Calculated properties

Compound, Symmetry, System, Theory, Remark, Vacuum work function [eV]
WCo3Al2, P4/mmm, "(110) surface, 7.7 Å film", DFT (LDA), -, 5.01
Co2 Ni3 Pt1(010), #38, 3.9 Å film, DFT-r2SCAN, -, 4.54
Ge1 P1, #160, "two-dimensional structure, 4 layers", rVV10, doubtful, 4.90
LaYAl2, P4/mmm, "(110) surface, 5.2 Å film", DFT-PBEsol, -, 2.92
orthorhombic YFeO3, Pnma, "(001) surface, 5.1 Å film", DFT-PBEsol, -, 4.44
In2AlAs3, P-3m1, "(10-10) surface, 6.8 Å film", DFT-HSE06, -, 4.27
Ta3W2Ru, P4/mmm, "(110) surface, 6.8 Å film", DFT-HSE06, -, 4.77
Ni1 Pt2 Y3(100), #11, 10.9 Å film, r2SCAN+rVV10, -, 3.09
TiRu2Pt2Al3, P4mm, "(110) surface, 6.5 Å film", DFT-r2SCAN, -, 4.68
Pd2Au2AgCu2, C2/m, "(001) surface, 17.7 Å film", DFT-HSE06, -, 4.68
Fe1 Nb1 S5, #11, "two-dimensional structure, 2 layers", DFT-HSE06, "doubtful: the cells may be in different spin or electronic states, so their differences needn't come from the stated change", 5.04
As1 S2 Y3(11-20), #164, 9.8 Å film, HSE12, -, 2.76
LaNiCuSi2, I-4m2, "(100) surface, 4.1 Å film", DFT-PBEsol, -, 3.76
Al5 Cu1 Mn4(110), #123, 5.8 Å film, DFT-r2SCAN, doubtful, 4.55
Nb2 Ru1 Si2(100), #127, 9.1 Å film, DFT-HSE06, "doubtful: the k-mesh, or the interpolation on it, may be too coarse", 4.52
Al4 Rh5 Zr1, -, "(101)-cut slab, about 9 Å thick (on the ordered crystal's own axes)", optPBE-vdW, -, 4.11
Pt1 Te1 Y2(11-20), #166, 8.2 Å film, rMS-RPBEl, -, 3.28
Co4 Ga1 Sc5(110), #123, 6.6 Å film, DFT-PBEsol, -, 4.00
Cr1 P1 Pd1, -, "(10-10)-cut slab, about 11 Å thick, with W for the outermost Cr", DFT-HSE06, -, 4.59
Ru2 V3(110), #123, 8.4 Å film, DFT-PBEsol, -, 4.77
Ca1 Ni2 P4(100), #70, 3.8 Å film, DFT-r2SCAN, -, 4.43
Zr3Au, P4/mmm, "(110) surface, 9.0 Å film", MS-B86bl, -, 3.64
Ag3 La5(110), #123, 5.3 Å film, HSEsol, -, 2.78
Ta1 W1(110), #227, 9.1 Å film, DFT-PBEsol, -, 4.83